Computed values

compound & space group & system & theory & remark & result & experiment \\
\hline
Cs2CO3 & P2_1/c, no. 14 & neutral vacancy on the oxygen sublattice (V_O) (site 2 of 3), 24 atoms per supercell & r²SCAN & - & computed max. energy gap near EF 2.154 eV; computed energy of the lowest unoccupied state relative to the highest occupied state 2.154 eV & - \\
K2BaBiH & P2/m, no. 10 & rubidium incorporated on the barium sublattice (Rb_Ba), 1/6 substitution & MS2 & - & computed max. energy gap near EF 0.755 eV; computed energy of the lowest unoccupied state relative to the highest occupied state 0.000 eV & - \\
ZnFePO5 & P-1, no. 2 & neutral vacancy on the iron sublattice (V_Fe) (site 1 of 2), 32 atoms per supercell & HSE & - & computed max. energy gap near EF 1.917 eV; computed energy of the lowest unoccupied state relative to the highest occupied state 1.917 eV; total spin magnetic moment of the cell 4 μB; largest local magnetic moment (spin contribution) 3.483 μB & - \\
BeCu2SiTe4 & I-42m, no. 121 & palladium incorporated on the copper sublattice (Pd_Cu), 1/8 substitution & HSE & - & computed max. energy gap near EF 0.487 eV; computed energy of the lowest unoccupied state relative to the highest occupied state 0.000 eV & - \\
Cs2BaCd2Te4 & P-1, no. 2 & selenium incorporated on the tellurium sublattice (Se_Te) (3-fold site), 1/12 substitution & ωB97X & - & computed max. energy gap near EF 6.200 eV; computed energy of the lowest unoccupied state relative to the highest occupied state 6.200 eV & - \\
MnGa2S3Te & P1, no. 1 & titanium incorporated on the gallium sublattice (Ti_Ga) (site 1 of 2), 1/10 substitution & r²SCAN+rVV10 & - & computed max. energy gap near EF 0.813 eV; computed energy of the lowest unoccupied state relative to the highest occupied state 0.766 eV & - \\
BiGaO3 & R-3 & N substituting for O, 1 in 24 & r²SCAN & - & computed max. energy gap near EF 1.768 eV; computed energy of the lowest unoccupied state relative to the highest occupied state 1.768 eV & - \\
BaSr2AlO4F & I4/mcm, no. 140 & calcium incorporated on the strontium sublattice (Ca_Sr), 1/8 substitution & HSE & - & computed max. energy gap near EF 6.134 eV; computed energy of the lowest unoccupied state relative to the highest occupied state 6.134 eV & - \\
In8P5As3 & Cm, no. 8 & gallium incorporated on the indium sublattice (Ga_In) (site 4 of 6), Ga doping level: 6.25% & HSE & - & computed max. energy gap near EF 0.969 eV; computed energy of the lowest unoccupied state relative to the highest occupied state 0.969 eV & - \\
CuZnF5 & C2/c, no. 15 & neutral vacancy on the fluorine sublattice (V_F) (site 3 of 3), 28 atoms per supercell & HSE12 & not the ground state; doubtful & computed max. energy gap near EF 3.120 eV & - \\
B3 BeTe & - & sulfur incorporated on the tellurium sublattice (S_Te), 1/27 substitution & PBEsol0 & - & computed max. energy gap near EF 3.354 eV; computed energy of the lowest unoccupied state relative to the highest occupied state 3.354 eV & undoped BeTe (F-43m): band gap 2.8 eV \\
Th2NBiO & I-4m2, no. 119 & carbon incorporated on the nitrogen sublattice (C_N), 1/5 substitution & TASK & - & computed max. energy gap near EF 1.136 eV; computed energy of the lowest unoccupied state relative to the highest occupied state 0.000 eV & - \\
GeC & P-6m2, no. 187 & - & GFN1-xTB (tight binding) & - & computed max. energy gap near EF 1.597 eV; computed energy of the lowest unoccupied state relative to the highest occupied state 1.597 eV & - \\
CsRbLi4Sb2 & Pmm2, no. 25 & neutral vacancy on the rubidium sublattice (V_Rb), 32 atoms per supercell & r²SCAN & - & computed max. energy gap near EF 1.333 eV; computed energy of the lowest unoccupied state relative to the highest occupied state 0.000 eV & - \\
Al8As7Sb & Cm, no. 8 & neutral oxygen interstitial (O_i), 48 atoms per supercell & RS-DDH & - & computed max. energy gap near EF 1.788 eV; computed energy of the lowest unoccupied state relative to the highest occupied state 1.788 eV & - \\
wolframite InTaO4 & - & thallium incorporated on the indium sublattice (Tl_In), Tl doping level: 12.5% & HSE & - & computed max. energy gap near EF 4.759 eV; computed energy of the lowest unoccupied state relative to the highest occupied state 4.759 eV & - \\
SrCaGa4O8 & Imm2, no. 44 & - & GW (G₀W₀@r²SCAN) & - & computed max. energy gap near EF 5.221 eV; computed energy of the lowest unoccupied state relative to the highest occupied state 5.221 eV & - \\
ScZnCrO4 & Imma, no. 74 & neutral vacancy on the scandium sublattice (V_Sc), 28 atoms per supercell & GGA-PBEsol & - & computed max. energy gap near EF 0.995 eV; computed energy of the lowest unoccupied state relative to the highest occupied state 0.000 eV & - \\
Cu2SnSSe2 & Cm, no. 8 & - & HSE & - & computed max. energy gap near EF 0.396 eV; computed energy of the lowest unoccupied state relative to the highest occupied state 0.396 eV & - \\
Cu2CdGeTe4 & I-42m & - & HSE & doubtful & computed max. energy gap near EF 0.677 eV & - \\
thortveitite-type In2Si2O7 & - & zinc incorporated on the silicon sublattice (Zn_Si), 1/8 substitution & HSE & - & computed max. energy gap near EF 2.465 eV; computed energy of the lowest unoccupied state relative to the highest occupied state 1.053 eV; total spin magnetic moment of the cell 2 μB; largest local magnetic moment (spin contribution) 0.566 μB & - \\
Y3Sc2InN6 & Cm, no. 8 & carbon incorporated on the nitrogen sublattice (C_N) (next to 2 In, 3 Sc and 1 Y), 1/12 substitution & GGA-PBEsol & - & computed max. energy gap near EF 0.349 eV; computed energy of the lowest unoccupied state relative to the highest occupied state 0.000 eV & - \\
Cd2ZnS3 & Cm, no. 8 & neutral vacancy on the zinc sublattice (V_Zn) (site 2 of 2), 36 atoms per supercell & DD-RSH-CAM & - & computed max. energy gap near EF 2.108 eV; total spin magnetic moment of the cell 2 μB; largest local magnetic moment (spin contribution) 0.306 μB & - \\
Sn2Ge4SeTe5 & Pm, no. 6 & neutral tin on the germanium site (Sn_Ge) (next to 1 Se and 5 Te), 24 atoms per supercell & HSE & - & computed max. energy gap near EF 0.355 eV; computed energy of the lowest unoccupied state relative to the highest occupied state 0.355 eV & - \\